Simulation summary

a free-standing (001) film of 6 cation layers cut from polar orthorhombic (Pca21) HfO2, polar axis c, 1×2 cell, with 2 × (OH⁻ added on the positive face and H⁺ added on the negative face), doped with 1 Ce for Hf per 52 Å² cell, dopants in the outermost cation layer at the polarization's negative face
functional: PBEsol on r2SCAN+rVV10 geometries
remark: the same calculation in r2SCAN+rVV10 missed its lab check; includes a lasting rearrangement of the host with the dopants in the middle
segregation energy from the film's middle (negative if favorable): -0.920 eV per Ce